Calculated properties

[NbOBr(OH)2(H2O)2] in water, octahedral, S = 0; ωB97M-V/SMD//B3LYP-D4 with 12 explicit outer waters; sum of IAO charges on the outer-shell water molecules 0.26 e
[Mn(NH3)5(H2O)]3+ in water, quintet complex with an octahedral structure; ωB97M-V/SMD//B3LYP-D4 with 12 explicit outer waters; sum of IAO charges on the outer-shell water molecules 0.44 e
aqueous species Mo(SO4)(H2O)5⁺, octahedral, quartet, ligand bound by 1 sulfuryl O; ligand, in any protonation state: sulfate; ωB97M-V/SMD//B3LYP-D4 with 12 explicit outer waters; sum of IAO charges on the outer-shell water molecules 0.54 e
[Fe(C6H6O7)(H2O)3] in water, octahedral, quintet, ligand bound by 1 alcohol OH and 2 carboxyl O, protonated at carboxyl O and coordinated alcohol O; ligand, in any protonation state: citrate; ωB97M-V/SMD//B3LYP-D4 with 12 explicit outer waters; sum of IAO charges on the outer-shell water molecules 0.11 e
[Ag(C2H4NO2)2]⁻(aq), linear, singlet, ligand bound by 2 amine N; ligand, in any protonation state: glycinate; ωB97M-V/SMD//B3LYP-D4 with 12 explicit outer waters; sum of IAO charges on the outer-shell water molecules -0.56 e